Calculated properties

Crystal, Symmetry, System, experiment, Method, Remark, Result
ReSTe, P3̄m1, -, -, LAK, -, computed band gap 0.00 eV
CaNb2O6, P42/mnm, -3.6% biaxial strain in the (001) plane, -, DFT-HSE06, -, computed smallest direct gap 3.800 eV
SnO₂, P6₂22, -, SnO2 (P42/mnm): electron mass 0.3 m_e (density-of-states), RPBE, -, mean electron effective mass 0.36 electron masses
MgLa₃, Pm3̄m, -, -, DFT-PBE, -, formation energy -0.05 eV per atom
TaNbAsP, Imm2, -1.6% equibiaxial strain in (100), -, DFT-PBE, "doubtful: the k-mesh, or the interpolation on it, may be too coarse", density of states within about 0.2 eV of the Fermi level 0.140 states/eV per atom
TaCrMo₄N₆, P3m1, -, -, DFT-PBE, -, density 9.723 g/cm³; mean distance to the nearest neighbour 2.150 Å; lattice constant a 2.866 Å; lattice constant c 16.82 Å; mean distance from the Ta site to its 6 nearest neighbours 2.206 Å
Nb2WTiO8, Pmmm, -, -, DFT-PBE, doubtful: it includes the strain energy of another functional's geometry, formation energy -2.42 eV per atom
Ti₃Ag, Pm3̄m, -2% equibiaxial strain in (001), -, EAM (force field), -, "energy relative to the unstrained cell 3.768 meV/atom; mean in-plane stress, positive in tension -1.919 GPa"
Si, C2/m, +1.2% strain applied along the [100] axis, "unstrained Si (phase not stated): smallest direct gap 3.4 eV (4.2 K, at the Γ point)", DFT-PBE, -, computed smallest direct gap 0.556 eV
MgNi₂O₄, Fd3̄m, -, -, MACE-MPA-0 (machine-learned potential), without LO-TO splitting, highest zone-center phonon frequency 558 cm⁻¹
Ba₂FeNbO₆, Amm2, "collinear AFM, moments changing sign from one (001) plane to the next", -, DFT-PBE, -, net magnetic moment 0.00 μB per atom
rock-salt TiC, Fm3̄m, "+2% strain along [001], no Poisson relaxation", -, GFN1-xTB (tight binding), without LO-TO splitting, highest zone-center phonon frequency 379 cm⁻¹